DFT-PBEsol run on GaV2C MAX phase finished: PBEsol (∂P/∂T)_V at 300 K = 4.01 MPa/K
DFT-PBEsol run on Mg2Ge3O10H4 in P1 finished: PBEsol (∂P/∂T)_V at 300 K = 3.63 MPa/K
DFT-PBEsol run on TiLaSbO6 in P312 finished: PBEsol (∂P/∂T)_V at 300 K = 2.48 MPa/K
DFT-PBEsol run on Ir4ScGd in F-43m finished: PBEsol (∂P/∂T)_V at 300 K = 5.15 MPa/K
DFT-PBEsol run on Li4B3N3Se2 in R32 finished: PBEsol (∂P/∂T)_V at 300 K = 1.80 MPa/K
DFT-PBEsol run on InTh3N in Pm-3m finished: PBEsol (∂P/∂T)_V at 300 K = 2.56 MPa/K